{"formula": "AuZnLiO2", "sg": "R3m, rhombohedral", "xc": "r2SCAN+rVV10", "formation energy [eV/atom]": -1.25}
{"formula": "LuCuSe2", "sg": "P21/c", "xc": "r2SCAN+rVV10", "theoretical density [g/cc]": 8.22, "energy above the lowest-energy combination of other phases [meV per atom]": 39, "cohesive energy [eV/atom]": 4.86, "measured": "LuCuSe2 (trigonal, P-3): density 7.35 g/cm³ (X-ray)"}